{"compound": "monoclinic Hf2STe3", "space_group": "#6", "method": "DFT-r2SCAN", "density of states within about 0.4 eV of the Fermi energy [states/eV per atom]": 0.148}
{"compound": "orthorhombic Ti4CoIr3", "space_group": "#65", "method": "DFT-HSE06", "density of states within about 0.4 eV of the Fermi energy [states/eV per atom]": 0.584, "spin polarization P close to the Fermi level [%]": 10.28, "largest local spin magnetic moment μ_spin [μ_B]": 1.915}
{"compound": "hexagonal Ti5Ge3", "space_group": "#193", "system": "Pb_Ge defect, 1 of 12 replaced", "method": "DFT-PBEsol", "density of states within about 0.4 eV of the Fermi energy [states/eV per atom]": 0.764}
{"compound": "trigonal Mg9CdAu6", "space_group": "#162", "system": "two widely spaced dopants", "method": "DFT-PBEsol", "density of states within about 0.4 eV of the Fermi energy [states/eV per atom]": 0.322, "defect–defect interaction energy (negative if attractive) [eV]": -0.016}